DFT results

compound  system  method  remark  reaction energy (from the free gas and the empty glass, negative if favourable) [eV]
amorphous Si28B6P4O75 (BPSG, 3 B : 2 P : 14 Si)  reaction B-O + CH3OH → B-OCH3 + H-O of one molecule with one B-O bond, at one 1.36 Å bond picked as typical, with the attacked B bonded to 3 O, and the leaving O to 1 B and 1 Si at an angle of 139° to the bond  PBE0-D3(BJ) on r2SCAN+rVV10 geometries  the same calculation in r2SCAN+rVV10 missed its lab check on reaction energies; the glass is a bond-switching model  0.07